Calculations on an antiperovskite Sr<sub>3</sub>SnO(111) slab (half a layer of O termination above Sr<sub>3</sub>Sn) with r²SCAN+rVV10 yield an outward relaxation of surface O atoms relative to the slab center of -0.41 angstrom. Calculations on a grossite calcium dialuminate(001) slab (2 O termination above O) with r2SCAN meta-GGA yield a surface energy per unit area of 1.3 J m-2. Calculations on a chemically disordered alloy of CuGa<sub>x</sub>B<sub>1−x</sub>Se<sub>2</sub> (x = 0.625) (space group I-42d, No. 122) with r2SCAN meta-GGA yield a volume of 20 A^3/atom. With r2SCAN meta-GGA, we obtain for the (N<sub>O</sub> + P<sub>Si</sub>) complex in zircon (ZrSiO<sub>4</sub>) (remark: N_O–P_Si(+6) may not be converged; N_O(+5) can rearrange into a lower defect; N_O(+5) may not be converged; the host may rearrange around N_O(+5)) an E<sub>b</sub> for (N<sub>O</sub>–P<sub>Si</sub>)<sup>••••••</sup> formed from N<sub>O</sub><sup>•••••</sup> + P<sub>Si</sub><sup>•</sup> (positive = bound) of -2.11 eV. With PBE0, we obtain for the (La<sub>Zr</sub> + Ti<sub>Zr</sub>) complex in monoclinic zirconia an E<sub>b</sub> for (La<sub>Zr</sub>–Ti<sub>Zr</sub>)<sup>×</sup> formed from La<sub>Zr</sub><sup>×</sup> + Ti<sub>Zr</sub><sup>×</sup> (positive = bound) of 0.65 eV, an E<sub>b</sub> for (La<sub>Zr</sub>–Ti<sub>Zr</sub>)′ formed from La<sub>Zr</sub>′ + Ti<sub>Zr</sub><sup>×</sup> (positive = bound) of 0.39 eV and an E<sub>b</sub> for (La<sub>Zr</sub>–Ti<sub>Zr</sub>)′′ formed from La<sub>Zr</sub>′ + Ti<sub>Zr</sub>′ (positive = bound) of 0.01 eV. With r²SCAN+U, we obtain for the (100) surface of Ca2Fe(PO4)2·4H2O (space group P-1) (ending in O over H, from the bulk band edges) an ionisation energy of 5.3 eV. With r²SCAN+rVV10 with HSE06 band edges, we obtain for the Hg<sub>Te</sub> defect in orthorhombic Hg<sub>2</sub>BeTe<sub>3</sub> (space group Cmc2<sub>1</sub>, No. 36) (4a site at (0, 0.37, 0.84)) (remark: further charges may be stable) a zero-phonon line energy E<sub>ZPL</sub> for capture of an electron by the defect with charge +2 of 0.63 eV, a d<sub>FC</sub> (electron capture, initial charge state +2) of 0.58 eV, a mean energy of the phonons coupled to electron capture by a center of charge +2 of 15 meV, a lower bound on the Huang–Rhys factor S for electron capture in charge state +2 of 38.5 and a classical CC-diagram barrier to nonradiative electron trapping by a defect of charge +2 of 0.00 eV. Calculations on the (101) surface of SrFeCoGe2 (space group I-4m2) (ending in half a plane of Sr over Fe and, on the other side, ending in half a plane of Sr over Co) with r2SCAN meta-GGA yield a mean specific surface energy of 1.22 J m-2 and a mean surface stress (f<sub>xx</sub> + f<sub>yy</sub>)/2 (tension positive) of 0.4 N/m. With r²SCAN with HSE06 band edges, we obtain for the N<sub>O</sub> defect in cubic Bi<sub>12</sub>SnO<sub>20</sub> (space group I23, No. 197) (Wyck. 8c, x/a = 0.39, y/b = 0.39, z/c = 0.39) (remark: further charges may be stable) a (−/3+) transition level above the valence band of 1.30 eV and a (−/3+) transition level below the conduction band of 2.21 eV. With r²SCAN with HSE06 band edges, we obtain for the Be<sub>B</sub> defect in triclinic Sr<sub>3</sub>Ge<sub>2</sub>B<sub>6</sub>O<sub>16</sub> (space group P-1, No. 2) (atomic position 2i: 0.27, 0.74, 0.3) (remark: further charges may be stable) a FWHM at room temperature of the luminescence from electron capture by a centre of charge 0 of 0.88 eV. With r²SCAN+rVV10, we obtain for trigonal Y<sub>3</sub>SeBr<sub>4</sub>Cl<sub>3</sub> (space group P3m1, No. 156) a formation energy of -2.3 eV atom⁻¹. With HSE06 hybrid DFT, we obtain for an orthorhombic PtSnSe(010) slab (space group Pca2<sub>1</sub>, No. 29) (Se termination above Pt, from the bulk band edges) an ionisation energy of 5.8 eV.